Na2BrCl (P4/mmm) was studied in PBE+D3 (remark: doubtful: it includes the strain energy of another functional's geometry), where its E_form equals -1.9 eV/atom.

Within DFT-PBE, the (100) surface of D022 NbPd3 (I4/mmm) (5.8 Å film) (remark: doubtful: it includes the strain energy of another functional's geometry) is found to have a surface energy per unit area of 2.1 J/m2.

Within LAK, a (110) slab of half-Heusler ScAuSn (thickness t = 6.9 Å) is found to have a WF of 4.3 eV.

Within DFT-PBE, Hf4Ta2In5 (C2/c) is found to have an E_form of 0.0 eV/atom.